First-principles data

RbFeVO₄ in I4̄, tetragonal was studied in r2SCAN meta-GGA, where its highest magnetic moment on any atom equals 3.19 μB, its μ_0M_s equals 0.00 T and its magnetic energy difference ΔE = E_other − EFM (lowest-energy other order) equals -9.4 meV per magnetic atom.